Relaxed structures from a DFT study of Co on Hf's site at the I2 stacking fault on (0001) in Hf (P63/mmc)

They can include metastable forms and reference structures, such as a clean host or a free molecule. Learned potentials proposed many of the starting structures, and made any amorphous part.

A guest at one site (CoHf119, net moment 2.1 μB), relaxed in r2SCAN:
120
Lattice="9.5955 -5.54 0 0 11.08 0 -1.5993 -0.9233 25.3368" pbc="T T T"
Hf 6.398 -3.692 2.499
Hf 1.607 -0.917 2.493
Hf 4.792 -0.917 2.492
Hf 8.001 -0.924 2.486
Hf 3.199 1.847 2.531
Hf 0.009 1.851 2.493
Hf 6.39 1.851 2.492
Hf 1.602 4.609 2.492
Hf 4.798 4.609 2.492
Hf 7.995 4.616 2.486
Hf 0.002 7.387 2.499
Hf 3.2 7.391 2.486
Hf 4.797 -2.752 5.01
Hf 8.012 -2.78 5.011
Hf -0.023 -0.013 4.992
Hf 3.197 0.041 5.033
Hf 6.418 -0.013 4.992
Hf 1.634 2.748 5.033
Hf 4.76 2.748 5.034
Hf 7.979 2.76 5.011
Hf 0.015 5.53 5.01
Hf 6.38 5.53 5.011
Hf 3.198 5.565 4.992
Hf 1.598 8.328 5.011
Co 3.195 1.845 7.367
Hf 6.398 -3.693 7.537
Hf 1.578 -0.869 7.529
Hf 4.821 -0.87 7.529
Hf 8.023 -0.938 7.539
Hf 0.036 1.801 7.529
Hf 6.362 1.8 7.529
Hf 1.657 4.61 7.529
Hf 4.74 4.609 7.529
Hf 7.971 4.602 7.539
Hf 0.001 7.387 7.537
Hf 3.199 7.417 7.539
Hf 3.198 0.019 10.01
Hf 1.616 2.76 10.01
Hf 4.781 2.76 10.011
Hf 8.012 -2.794 10.071
Hf 4.81 -2.744 10.071
Hf -0.041 -0.023 10.082
Hf 6.436 -0.024 10.083
Hf 7.978 2.746 10.071
Hf 0.028 5.537 10.071
Hf 6.367 5.536 10.071
Hf 3.198 5.586 10.083
Hf 1.586 8.335 10.071
Hf 7.988 -4.618 12.643
Hf 6.402 -1.852 12.645
Hf 3.198 -1.822 12.602
Hf 1.604 0.926 12.592
Hf 4.794 0.926 12.593
Hf 8.004 0.922 12.644
Hf 0.021 3.681 12.602
Hf 3.199 3.689 12.593
Hf 6.376 3.681 12.603
Hf 1.597 6.471 12.645
Hf 4.801 6.471 12.644
Hf -0.005 9.227 12.643
Hf 3.198 1.846 15.149
Hf 6.396 -3.694 15.19
Hf 1.6 -0.92 15.169
Hf 4.795 -0.92 15.169
Hf 8.005 -0.929 15.179
Hf 0.003 1.845 15.169
Hf 6.392 1.845 15.169
Hf 1.601 4.613 15.169
Hf 4.794 4.613 15.169
Hf 7.986 4.61 15.178
Hf -0.001 7.386 15.19
Hf 3.198 7.397 15.179
Hf 8 -4.617 17.716
Hf 3.199 -1.846 17.712
Hf 6.397 -1.844 17.715
Hf 1.602 0.925 17.708
Hf 4.797 0.925 17.709
Hf 7.995 0.923 17.717
Hf 0.001 3.694 17.712
Hf 3.2 3.691 17.709
Hf 6.397 3.694 17.711
Hf 1.602 6.462 17.715
Hf 4.797 6.462 17.717
Hf 0.002 9.236 17.716
Hf 6.396 -3.693 20.239
Hf 1.599 -0.922 20.235
Hf 4.798 -0.923 20.235
Hf 7.996 -0.925 20.239
Hf 0.001 1.845 20.235
Hf 3.198 1.846 20.233
Hf 6.395 1.846 20.236
Hf 1.6 4.616 20.235
Hf 4.796 4.615 20.236
Hf 7.994 4.615 20.238
Hf 0 7.386 20.239
Hf 3.197 7.387 20.239
Hf 7.998 -4.616 22.771
Hf 3.199 -1.846 22.771
Hf 6.398 -1.846 22.772
Hf 1.601 0.924 22.776
Hf 4.798 0.925 22.771
Hf 7.997 0.924 22.773
Hf 0.001 3.694 22.771
Hf 3.2 3.693 22.771
Hf 6.399 3.694 22.771
Hf 1.6 6.464 22.772
Hf 4.799 6.464 22.773
Hf 0.002 9.234 22.771
Hf 3.2 -3.692 25.296
Hf 6.397 -3.696 25.296
Hf 1.599 -0.923 25.291
Hf 4.796 -0.923 25.292
Hf 0 1.846 25.291
Hf 3.197 1.846 25.292
Hf 6.396 1.844 25.295
Hf -1.597 4.617 25.296
Hf 1.599 4.615 25.292
Hf 4.795 4.617 25.295
Hf 7.997 4.617 25.292
Hf -0.003 7.388 25.296

A guest at one site (CoHf119, net moment 2 μB), relaxed in r2SCAN:
120
Lattice="9.5955 -5.54 0 0 11.08 0 -1.5993 -0.9233 25.3368" pbc="T T T"
Hf 1.557 -0.907 2.419
Hf -0.007 1.802 2.419
Hf 8.018 4.629 2.438
Hf 6.381 -3.686 2.487
Hf 7.992 -0.95 2.464
Hf 4.777 -0.912 2.465
Hf 3.216 1.857 2.488
Hf 6.417 1.853 2.465
Hf 1.599 4.592 2.465
Hf 4.813 4.63 2.465
Hf -0.002 7.369 2.487
Hf 3.173 7.397 2.464
Hf -0.006 -0.003 4.92
Hf 4.793 -2.772 4.986
Hf 8.003 -2.777 4.982
Hf 3.185 -0.008 4.98
Hf 6.392 -0.004 4.976
Hf 1.585 2.762 4.98
Hf 4.794 2.768 4.987
Hf 7.991 2.776 4.985
Hf -0.004 5.537 4.986
Hf 3.193 5.537 4.976
Hf 6.4 5.532 4.985
Hf 1.597 8.32 4.982
Hf 6.395 -3.693 7.524
Hf 1.594 -0.922 7.516
Hf 4.795 -0.924 7.52
Hf 7.995 -0.924 7.52
Hf -0.001 1.842 7.516
Hf 3.198 1.846 7.524
Hf 6.395 1.845 7.521
Hf 1.597 4.615 7.52
Hf 4.796 4.615 7.521
Hf 7.998 4.617 7.519
Hf -0.001 7.384 7.524
Hf 3.198 7.386 7.52
Hf 4.797 -2.772 10.071
Hf 7.995 -2.771 10.068
Hf -0.003 -0.001 10.062
Hf 3.196 -0.002 10.068
Hf 6.394 -0.002 10.068
Hf 1.596 2.769 10.068
Hf 4.793 2.767 10.071
Hf 7.993 2.769 10.068
Hf -0.002 5.54 10.071
Hf 3.196 5.539 10.068
Hf 6.394 5.538 10.068
Hf 1.598 8.31 10.068
Hf 7.996 -4.618 12.637
Hf 3.199 -1.848 12.641
Hf 6.397 -1.846 12.641
Hf 1.599 0.923 12.638
Hf 4.797 0.922 12.641
Hf 7.995 0.922 12.639
Hf -0.001 3.694 12.641
Hf 3.197 3.693 12.641
Hf 6.396 3.693 12.641
Hf 1.6 6.463 12.641
Hf 4.796 6.463 12.639
Hf -0.001 9.234 12.637
Hf 6.396 -3.695 15.189
Hf 1.598 -0.924 15.189
Hf 4.796 -0.923 15.192
Hf 7.996 -0.923 15.189
Hf -0.002 1.846 15.189
Hf 3.198 1.846 15.189
Hf 6.395 1.845 15.19
Hf 1.598 4.615 15.192
Hf 4.795 4.616 15.19
Hf 7.995 4.616 15.195
Hf -0.002 7.387 15.189
Hf 3.198 7.386 15.189
Hf 7.998 -4.618 17.725
Hf 3.201 -1.845 17.731
Hf 6.398 -1.846 17.73
Hf 1.602 0.925 17.725
Hf 4.8 0.924 17.731
Hf 7.997 0.924 17.727
Hf 0.003 3.694 17.731
Hf 3.2 3.695 17.731
Hf 6.4 3.695 17.727
Hf 1.6 6.464 17.73
Hf 4.799 6.464 17.727
Hf 0 9.235 17.725
Hf 6.403 -3.696 20.249
Hf 1.593 -0.924 20.25
Hf 7.996 -0.925 20.249
Hf -0.004 1.841 20.25
Hf 3.201 1.848 20.249
Hf 0 7.393 20.249
Hf 3.197 7.387 20.249
Hf 4.8 -0.922 20.261
Hf 6.4 1.858 20.253
Hf 1.601 4.618 20.261
Hf 4.809 4.613 20.253
Hf 7.993 4.615 20.295
Hf 7.998 -4.652 22.79
Hf 6.397 -1.87 22.784
Hf 3.182 -1.831 22.781
Hf 1.621 0.936 22.762
Hf 4.823 0.937 22.783
Hf 8 0.906 22.764
Hf 0.005 3.671 22.781
Hf 3.223 3.708 22.783
Hf 6.441 3.719 22.806
Hf 1.579 6.475 22.784
Hf 4.784 6.475 22.764
Hf -0.03 9.253 22.79
Co -1.505 -0.869 25.092
Hf 6.393 -3.761 25.289
Hf 1.553 -0.884 25.289
Hf 4.797 -0.925 25.288
Hf 7.996 -0.94 25.288
Hf 0.011 1.787 25.289
Hf 3.214 1.856 25.289
Hf 6.453 1.869 25.292
Hf 1.597 4.617 25.288
Hf 4.846 4.654 25.292
Hf -0.061 7.416 25.289
Hf 3.184 7.394 25.288

A guest at one site (CoHf119, net moment 1.3 μB), relaxed in r2SCAN:
120
Lattice="9.5955 -5.54 0 0 11.08 0 -1.5993 -0.9233 25.3368" pbc="T T T"
Hf 6.399 -3.688 2.494
Hf 1.613 -0.913 2.492
Hf 4.786 -0.913 2.492
Hf 7.999 -0.92 2.48
Hf 3.199 1.839 2.547
Hf 0.009 1.859 2.49
Hf 6.391 1.859 2.49
Hf 1.603 4.607 2.498
Hf 4.797 4.608 2.498
Hf 7.996 4.62 2.48
Hf 0.001 7.392 2.494
Hf 3.2 7.389 2.484
Hf 4.799 -2.753 5.004
Hf 8.012 -2.773 5.004
Hf -0.021 -0.006 4.983
Hf 3.197 0.036 5.049
Hf 6.416 -0.006 4.983
Hf 7.979 2.767 5.004
Hf 0.01 5.539 5.004
Hf 6.385 5.538 5.004
Hf 3.198 5.567 4.997
Hf 1.597 8.328 5.004
Hf 1.629 2.743 5.06
Hf 4.766 2.742 5.061
Hf 6.406 -3.682 7.532
Hf 1.566 -0.868 7.522
Hf 4.833 -0.869 7.522
Hf 8.02 -0.932 7.535
Hf 0.025 1.807 7.526
Hf 6.373 1.806 7.526
Hf 1.641 4.642 7.523
Hf 4.755 4.64 7.524
Hf 7.974 4.608 7.535
Hf -0.008 7.399 7.532
Hf 3.199 7.438 7.533
Co 3.195 2.383 7.571
Hf 3.198 0.021 10.006
Hf 1.615 2.767 9.999
Hf 4.781 2.767 9.999
Hf 8.01 -2.781 10.069
Hf 4.809 -2.741 10.062
Hf -0.033 -0.012 10.078
Hf 6.428 -0.013 10.079
Hf 7.98 2.76 10.069
Hf 0.02 5.545 10.071
Hf 6.374 5.544 10.071
Hf 3.197 5.574 10.069
Hf 1.586 8.339 10.061
Hf 7.989 -4.611 12.64
Hf 3.199 -1.815 12.592
Hf 6.4 -1.848 12.638
Hf 1.606 0.935 12.589
Hf 4.791 0.935 12.59
Hf 8.003 0.93 12.642
Hf 0.017 3.688 12.605
Hf 3.198 3.694 12.59
Hf 6.38 3.688 12.606
Hf 1.599 6.479 12.639
Hf 4.798 6.479 12.639
Hf -0.003 9.232 12.637
Hf 6.396 -3.689 15.186
Hf 1.601 -0.914 15.165
Hf 4.794 -0.914 15.165
Hf 8.004 -0.923 15.176
Hf 0.003 1.85 15.167
Hf 3.198 1.853 15.151
Hf 6.391 1.85 15.167
Hf 1.602 4.621 15.165
Hf 4.793 4.621 15.166
Hf 7.987 4.616 15.176
Hf -0.001 7.392 15.186
Hf 3.198 7.404 15.174
Hf 7.999 -4.611 17.714
Hf 3.198 -1.84 17.708
Hf 6.396 -1.839 17.712
Hf 1.602 0.929 17.706
Hf 4.797 0.93 17.707
Hf 7.994 0.929 17.715
Hf 0.002 3.699 17.709
Hf 3.199 3.697 17.707
Hf 6.397 3.698 17.709
Hf 1.602 6.467 17.712
Hf 4.797 6.468 17.714
Hf 0.002 9.242 17.713
Hf 6.396 -3.689 20.238
Hf 1.599 -0.917 20.236
Hf 4.797 -0.918 20.233
Hf 7.996 -0.92 20.237
Hf 0.001 1.85 20.234
Hf 3.197 1.851 20.233
Hf 6.395 1.85 20.236
Hf 1.599 4.621 20.234
Hf 4.796 4.62 20.235
Hf 7.995 4.621 20.235
Hf 0 7.391 20.237
Hf 3.197 7.392 20.236
Hf 8 -4.611 22.771
Hf 3.199 -1.842 22.769
Hf 6.397 -1.84 22.769
Hf 1.601 0.929 22.775
Hf 4.796 0.93 22.77
Hf 7.998 0.927 22.772
Hf 0 3.696 22.771
Hf 3.2 3.696 22.77
Hf 6.399 3.7 22.769
Hf 1.6 6.468 22.769
Hf 4.797 6.467 22.772
Hf 0.001 9.238 22.77
Hf 7.997 -6.459 25.291
Hf 3.199 -3.688 25.294
Hf 6.397 -3.693 25.292
Hf 1.599 -0.915 25.297
Hf 4.796 -0.919 25.291
Hf 0.004 1.849 25.299
Hf 3.194 1.849 25.3
Hf 6.396 1.848 25.292
Hf -1.595 4.619 25.296
Hf 1.599 4.618 25.292
Hf 4.793 4.619 25.296
Hf -0.002 7.393 25.294

A guest at one site (CoHf119, net moment 1.5 μB), relaxed in r2SCAN:
120
Lattice="9.5955 -5.54 0 0 11.08 0 -1.5993 -0.9233 25.3368" pbc="T T T"
Hf 3.205 0.038 0.003
Hf 1.634 2.758 0.003
Hf 6.384 -3.689 2.474
Hf 1.566 -0.9 2.473
Hf 4.81 -0.873 2.474
Hf 8.007 -0.93 2.473
Co 2.719 1.571 2.476
Hf 0.002 1.808 2.473
Hf 6.347 1.8 2.474
Hf 1.648 4.604 2.474
Hf 4.732 4.598 2.474
Hf 7.964 4.599 2.472
Hf -0.003 7.374 2.474
Hf 3.198 7.401 2.473
Hf 3.203 0.037 4.934
Hf 1.633 2.757 4.934
Hf 4.764 2.752 4.941
Hf 8.003 -2.781 4.983
Hf 4.791 -2.75 4.983
Hf -0.021 -0.011 4.989
Hf 6.407 -0.011 5.001
Hf 7.976 2.756 4.977
Hf 0.013 5.526 4.983
Hf 6.374 5.53 4.977
Hf 3.193 5.556 5.001
Hf 1.593 8.323 4.983
Hf 6.393 -3.695 7.509
Hf 1.605 -0.915 7.506
Hf 4.786 -0.922 7.515
Hf 7.994 -0.924 7.521
Hf 0.009 1.849 7.506
Hf 3.207 1.853 7.452
Hf 6.384 1.853 7.512
Hf 1.594 4.607 7.515
Hf 4.796 4.603 7.512
Hf 7.997 4.618 7.515
Hf -0.004 7.385 7.509
Hf 3.196 7.386 7.521
Hf 4.797 -2.774 10.063
Hf 7.993 -2.772 10.059
Hf -0.005 -0.002 10.063
Hf 3.195 0 10.057
Hf 6.397 -0.002 10.064
Hf 1.597 2.768 10.057
Hf 4.794 2.769 10.058
Hf 7.994 2.768 10.061
Hf -0.005 5.543 10.063
Hf 3.196 5.542 10.064
Hf 6.393 5.54 10.061
Hf 1.595 8.309 10.059
Hf 7.994 -4.618 12.631
Hf 3.195 -1.845 12.63
Hf 6.395 -1.847 12.632
Hf 1.597 0.923 12.629
Hf 4.795 0.922 12.63
Hf 7.993 0.923 12.633
Hf -0.001 3.691 12.63
Hf 3.195 3.693 12.63
Hf 6.393 3.692 12.631
Hf 1.597 6.463 12.632
Hf 4.795 6.462 12.633
Hf -0.003 9.233 12.631
Hf 6.394 -3.695 15.183
Hf 1.595 -0.925 15.18
Hf 4.794 -0.925 15.179
Hf 7.993 -0.925 15.182
Hf -0.004 1.845 15.18
Hf 3.195 1.846 15.18
Hf 6.393 1.845 15.181
Hf 1.595 4.615 15.179
Hf 4.793 4.615 15.181
Hf 7.992 4.615 15.181
Hf -0.004 7.386 15.183
Hf 3.195 7.386 15.182
Hf 7.995 -4.616 17.724
Hf 3.195 -1.846 17.723
Hf 6.394 -1.847 17.721
Hf 1.597 0.923 17.728
Hf 4.797 0.924 17.723
Hf 7.995 0.925 17.724
Hf -0.002 3.692 17.723
Hf 3.198 3.694 17.723
Hf 6.396 3.694 17.722
Hf 1.597 6.462 17.721
Hf 4.797 6.463 17.724
Hf -0.001 9.234 17.724
Hf 6.396 -3.696 20.248
Hf 1.595 -0.92 20.25
Hf 4.794 -0.925 20.242
Hf 7.993 -0.924 20.245
Hf 0 1.843 20.25
Hf 3.191 1.843 20.247
Hf 6.393 1.845 20.246
Hf 1.595 4.615 20.242
Hf 4.794 4.615 20.246
Hf 7.993 4.616 20.245
Hf -0.004 7.389 20.248
Hf 3.196 7.386 20.245
Hf 8.007 -4.612 22.784
Hf 3.186 -1.844 22.776
Hf 6.396 -1.847 22.771
Hf 1.607 0.929 22.835
Hf 4.785 0.931 22.778
Hf 7.994 0.923 22.783
Hf -0.004 3.682 22.776
Hf 3.198 3.68 22.778
Hf 6.398 3.695 22.777
Hf 1.597 6.464 22.771
Hf 4.795 6.463 22.783
Hf 0.008 9.242 22.784
Hf 3.194 -3.671 25.293
Hf 6.406 -3.705 25.293
Hf 4.807 -0.933 25.273
Hf 3.167 1.83 25.329
Hf 6.376 1.831 25.298
Hf -1.583 4.603 25.293
Hf 1.594 4.631 25.273
Hf 4.773 4.608 25.298
Hf 7.977 4.607 25.286
Hf -0.007 7.402 25.293

A guest at one site (CoHf119, net moment 1.5 μB), relaxed in r2SCAN:
120
Lattice="9.5955 -5.54 0 0 11.08 0 -1.5993 -0.9233 25.3368" pbc="T T T"
Hf 1.57 -0.905 2.426
Hf 0.008 1.812 2.416
Hf 8.032 4.63 2.416
Hf 6.381 -3.682 2.469
Hf 4.779 -0.908 2.458
Hf 7.991 -0.935 2.464
Hf 3.209 1.858 2.482
Hf 6.414 1.863 2.463
Hf 1.595 4.597 2.463
Hf 4.808 4.63 2.463
Hf -0.003 7.375 2.482
Hf 3.177 7.398 2.458
Hf 0.007 -0.004 4.918
Hf 4.796 -2.77 4.979
Hf 8.003 -2.777 4.971
Hf 3.185 -0.005 4.977
Hf 6.392 0.002 4.973
Hf 1.586 2.769 4.978
Hf 4.794 2.772 4.985
Hf 7.99 2.781 4.979
Hf -0.004 5.541 4.985
Hf 3.194 5.542 4.973
Hf 6.405 5.537 4.97
Hf 1.597 8.324 4.977
Hf 6.396 -3.69 7.518
Hf 1.595 -0.919 7.515
Hf 4.796 -0.92 7.516
Hf 7.995 -0.924 7.515
Hf -0.003 1.846 7.513
Hf 3.197 1.85 7.52
Hf 6.396 1.849 7.519
Hf 1.599 4.619 7.518
Hf 4.799 4.621 7.516
Hf 7.997 4.622 7.513
Hf -0.001 7.389 7.52
Hf 3.196 7.39 7.517
Hf 4.796 -2.769 10.067
Hf 7.994 -2.769 10.065
Hf -0.003 0.001 10.058
Hf 3.197 0.002 10.066
Hf 6.394 0.001 10.065
Hf 1.596 2.771 10.065
Hf 4.792 2.77 10.068
Hf 7.994 2.772 10.064
Hf -0.003 5.543 10.068
Hf 3.196 5.542 10.065
Hf 6.394 5.541 10.064
Hf 1.597 8.311 10.066
Hf 7.995 -4.616 12.636
Hf 3.198 -1.846 12.637
Hf 6.395 -1.844 12.638
Hf 1.597 0.925 12.635
Hf 4.796 0.924 12.638
Hf 7.994 0.925 12.636
Hf -0.002 3.697 12.639
Hf 3.196 3.695 12.638
Hf 6.395 3.695 12.638
Hf 1.598 6.465 12.637
Hf 4.795 6.466 12.637
Hf -0.003 9.236 12.638
Hf 6.396 -3.693 15.187
Hf 1.597 -0.922 15.186
Hf 4.795 -0.924 15.189
Hf 7.991 -0.92 15.186
Hf -0.004 1.845 15.187
Hf 3.193 1.848 15.186
Hf 6.394 1.849 15.188
Hf 1.598 4.619 15.189
Hf 4.795 4.616 15.188
Hf 7.992 4.618 15.192
Hf -0.003 7.387 15.186
Hf 3.196 7.387 15.186
Hf 7.993 -4.619 17.733
Hf 3.196 -1.844 17.728
Hf 6.395 -1.848 17.729
Hf 1.597 0.926 17.724
Hf 4.797 0.925 17.725
Hf 7.994 0.926 17.723
Hf 0 3.696 17.725
Hf 3.199 3.697 17.73
Hf 6.399 3.699 17.732
Hf 1.597 6.466 17.728
Hf 4.796 6.465 17.725
Hf -0.006 9.238 17.729
Hf 1.585 -0.928 20.249
Hf 7.993 -0.922 20.242
Hf -0.013 1.845 20.247
Hf 3.196 1.849 20.242
Hf 6.391 1.859 20.247
Hf -0.003 7.402 20.248
Hf 3.198 7.387 20.248
Hf 6.403 -3.701 20.255
Hf 4.794 -0.921 20.254
Hf 1.595 4.619 20.254
Hf 4.807 4.615 20.255
Hf 8.004 4.612 20.307
Hf 8.004 -4.654 22.82
Hf 6.392 -1.86 22.773
Hf 3.18 -1.831 22.779
Hf 1.61 0.935 22.754
Hf 4.816 0.94 22.773
Hf 7.993 0.911 22.753
Hf -0.004 3.673 22.774
Hf 3.209 3.707 22.773
Hf 6.435 3.707 22.821
Hf 1.577 6.474 22.778
Hf 4.781 6.475 22.766
Hf -0.031 9.252 22.811
Co 7.511 -6.18 25.284
Hf 6.364 -3.713 25.283
Hf 1.547 -0.877 25.282
Hf 4.793 -0.909 25.282
Hf 7.994 -0.934 25.282
Hf 0.009 1.796 25.282
Hf 3.207 1.854 25.282
Hf 6.446 1.865 25.282
Hf 1.584 4.614 25.282
Hf 4.8 4.656 25.283
Hf -0.066 7.408 25.282
Hf 3.166 7.405 25.282

A guest at one site (CoHf119, net moment 1.5 μB), relaxed in r2SCAN:
120
Lattice="9.5955 -5.54 0 0 11.08 0 -1.5993 -0.9233 25.3368" pbc="T T T"
Hf 1.576 -0.893 2.418
Hf 0.005 1.819 2.429
Hf 8.028 4.648 2.418
Hf 6.388 -3.683 2.484
Hf 4.781 -0.91 2.466
Hf 7.998 -0.941 2.46
Hf 3.217 1.857 2.484
Hf 6.416 1.855 2.465
Hf 1.606 4.599 2.46
Hf 4.823 4.63 2.466
Hf 0.005 7.373 2.472
Hf 3.189 7.395 2.466
Hf 0.003 0.014 4.92
Hf 4.799 -2.768 4.987
Hf 8.01 -2.773 4.979
Hf 3.194 -0.004 4.981
Hf 6.4 0.001 4.975
Hf 1.591 2.767 4.979
Hf 4.801 2.772 4.987
Hf 8.001 2.785 4.973
Hf 0.002 5.545 4.981
Hf 3.2 5.541 4.975
Hf 6.407 5.536 4.981
Hf 1.6 8.325 4.973
Hf 6.401 -3.689 7.522
Hf 1.601 -0.919 7.515
Hf 4.803 -0.919 7.52
Hf 8.001 -0.92 7.519
Hf 0.005 1.847 7.517
Hf 3.203 1.851 7.522
Hf 6.404 1.852 7.518
Hf 1.604 4.62 7.519
Hf 4.802 4.621 7.521
Hf 8.004 4.621 7.515
Hf 0.005 7.391 7.52
Hf 3.201 7.392 7.518
Hf 4.802 -2.767 10.07
Hf 7.999 -2.767 10.068
Hf 0.002 0.003 10.06
Hf 3.201 0.003 10.067
Hf 6.4 0.003 10.067
Hf 1.603 2.774 10.068
Hf 4.798 2.772 10.07
Hf 7.999 2.774 10.066
Hf 0.003 5.545 10.069
Hf 3.201 5.543 10.067
Hf 6.401 5.543 10.067
Hf 1.602 8.314 10.067
Hf 8 -4.614 12.639
Hf 3.203 -1.843 12.64
Hf 6.401 -1.842 12.639
Hf 1.603 0.927 12.637
Hf 4.801 0.926 12.64
Hf 8 0.927 12.639
Hf 0.003 3.699 12.64
Hf 3.201 3.697 12.64
Hf 6.401 3.697 12.64
Hf 1.603 6.467 12.64
Hf 4.801 6.467 12.638
Hf 0.003 9.238 12.638
Hf 6.399 -3.69 15.188
Hf 1.599 -0.92 15.189
Hf 4.801 -0.919 15.191
Hf 7.999 -0.919 15.188
Hf 0.003 1.85 15.189
Hf 3.2 1.848 15.188
Hf 6.399 1.85 15.19
Hf 1.601 4.621 15.191
Hf 4.801 4.619 15.19
Hf 7.998 4.619 15.194
Hf 0.002 7.392 15.189
Hf 3.202 7.388 15.188
Hf 8 -4.618 17.732
Hf 3.203 -1.842 17.728
Hf 6.401 -1.844 17.73
Hf 1.603 0.927 17.726
Hf 4.805 0.929 17.732
Hf 8 0.927 17.728
Hf 0.004 3.696 17.73
Hf 3.202 3.698 17.728
Hf 6.406 3.699 17.734
Hf 1.6 6.469 17.731
Hf 4.802 6.467 17.725
Hf -0.001 9.239 17.734
Hf 1.594 -0.927 20.249
Hf 7.999 -0.918 20.25
Hf 3.202 1.849 20.245
Hf 4.809 4.613 20.249
Hf 3.201 7.389 20.244
Hf 6.411 -3.697 20.25
Hf 4.801 -0.922 20.256
Hf -0.008 1.843 20.251
Hf 6.402 1.863 20.257
Hf 1.602 4.619 20.256
Hf 7.999 4.632 20.31
Hf 0 7.403 20.257
Hf 8 -4.646 22.812
Hf 6.399 -1.865 22.781
Hf 3.182 -1.833 22.775
Hf 1.617 0.933 22.756
Hf 4.818 0.932 22.776
Hf 8.001 0.909 22.768
Hf 0.008 3.676 22.782
Hf 3.225 3.707 22.775
Hf 6.431 3.725 22.823
Hf 1.589 6.472 22.775
Hf 4.788 6.473 22.756
Hf -0.025 9.265 22.822
Hf 6.386 -3.755 25.284
Hf 3.191 -3.683 25.284
Hf 1.563 -0.884 25.284
Hf 4.79 -0.929 25.284
Hf 0.016 1.784 25.284
Hf 6.436 1.835 25.285
Hf 3.212 1.857 25.284
Hf -1.597 4.587 25.284
Hf 1.613 4.611 25.284
Hf 4.841 4.657 25.284
Hf -0.032 7.374 25.285
Co -1.594 9.602 25.286

A guest at one site (CoHf119, net moment 2 μB), relaxed in r2SCAN:
120
Lattice="9.5955 -5.54 0 0 11.08 0 -1.5993 -0.9233 25.3368" pbc="T T T"
Hf 6.397 -3.688 2.476
Hf 1.58 -0.871 2.476
Hf 4.812 -0.865 2.476
Hf 8.015 -0.938 2.475
Hf 0.035 1.804 2.476
Hf 6.365 1.806 2.475
Co 3.52 2.033 2.472
Hf 1.656 4.6 2.476
Hf 4.747 4.609 2.475
Hf 7.981 4.608 2.474
Hf 0.005 7.384 2.476
Hf 3.195 7.41 2.475
Hf 3.188 0.041 4.946
Hf 1.629 2.74 4.946
Hf 4.769 2.753 4.942
Hf 8.014 -2.781 4.982
Hf 4.796 -2.749 4.982
Hf -0.015 -0.008 5.001
Hf 6.417 -0.012 5
Hf 7.981 2.756 4.982
Hf 0.017 5.528 4.982
Hf 6.377 5.533 4.982
Hf 3.198 5.563 5
Hf 1.598 8.331 4.982
Hf 6.4 -3.691 7.51
Hf 1.612 -0.919 7.515
Hf 4.788 -0.912 7.513
Hf 7.996 -0.922 7.522
Hf 3.188 1.841 7.455
Hf 0.01 1.855 7.515
Hf 6.394 1.851 7.515
Hf 1.604 4.603 7.513
Hf 4.8 4.612 7.515
Hf 7.996 4.617 7.519
Hf 0.003 7.388 7.51
Hf 3.199 7.386 7.522
Hf 4.801 -2.769 10.061
Hf 7.995 -2.77 10.064
Hf -0.001 0 10.064
Hf 3.199 0.001 10.061
Hf 6.401 -0.002 10.068
Hf 1.6 2.77 10.061
Hf 4.799 2.771 10.06
Hf 7.999 2.77 10.063
Hf 0.002 5.543 10.061
Hf 3.199 5.545 10.068
Hf 6.398 5.542 10.063
Hf 1.599 8.308 10.064
Hf 7.999 -4.615 12.634
Hf 3.2 -1.843 12.633
Hf 6.399 -1.846 12.634
Hf 1.601 0.925 12.632
Hf 4.8 0.925 12.632
Hf 7.998 0.925 12.634
Hf 0.004 3.693 12.633
Hf 3.202 3.695 12.632
Hf 6.396 3.693 12.631
Hf 1.601 6.464 12.634
Hf 4.8 6.464 12.634
Hf 0.003 9.235 12.634
Hf 6.398 -3.694 15.184
Hf 1.6 -0.923 15.183
Hf 4.798 -0.923 15.181
Hf 7.997 -0.923 15.183
Hf 0 1.847 15.183
Hf 3.199 1.847 15.18
Hf 6.398 1.847 15.183
Hf 1.6 4.617 15.181
Hf 4.798 4.617 15.183
Hf 7.997 4.617 15.182
Hf 0 7.388 15.184
Hf 3.199 7.387 15.183
Hf 7.999 -4.616 17.724
Hf 3.2 -1.846 17.724
Hf 6.4 -1.844 17.722
Hf 1.603 0.926 17.729
Hf 4.799 0.926 17.725
Hf 7.999 0.924 17.726
Hf 0.001 3.695 17.724
Hf 3.202 3.693 17.725
Hf 6.401 3.696 17.723
Hf 1.603 6.465 17.722
Hf 4.799 6.465 17.726
Hf 0.002 9.235 17.724
Hf 6.398 -3.693 20.246
Hf 1.6 -0.919 20.247
Hf 4.799 -0.923 20.242
Hf 7.999 -0.924 20.25
Hf 0.004 1.846 20.247
Hf 3.196 1.845 20.25
Hf 6.397 1.846 20.248
Hf 1.6 4.617 20.242
Hf 4.797 4.617 20.248
Hf 7.997 4.617 20.245
Hf 0 7.387 20.246
Hf 3.199 7.389 20.25
Hf 8.007 -4.608 22.777
Hf 3.189 -1.835 22.781
Hf 6.4 -1.846 22.774
Hf 1.591 0.919 22.835
Hf 4.793 0.929 22.778
Hf 8 0.924 22.786
Hf 0.005 3.679 22.781
Hf 3.201 3.686 22.778
Hf 6.398 3.694 22.775
Hf 1.601 6.465 22.774
Hf 4.8 6.466 22.786
Hf 0.013 9.239 22.777
Hf 3.199 -3.67 25.298
Hf 6.417 -3.707 25.296
Hf 1.587 -0.883 25.329
Hf 4.817 -0.933 25.277
Hf 0.029 1.816 25.329
Hf 3.17 1.83 25.334
Hf 6.381 1.832 25.297
Hf -1.579 4.605 25.298
Hf 1.6 4.638 25.277
Hf 4.777 4.61 25.297
Hf 7.983 4.609 25.277
Hf -0.002 7.41 25.296
